Ba3Rh2Sn2 (Pbcm) was studied in r²SCAN, where its mean Bader atomic volume of barium equals 28.9 Å3, its mean Bader atomic volume of rhodium equals 27.1 Å3 and its mean Bader atomic volume of tin equals 34.7 Å3.

Within r²SCAN+rVV10, RbAg2BiBr6 (R3) is found to have a mean Bader atomic volume of rubidium of 28.9 Å3, a mean Bader atomic volume of silver of 20.5 Å3, a mean Bader atomic volume of bismuth of 22.9 Å3 and a mean Bader atomic volume of bromine of 37.0 Å3.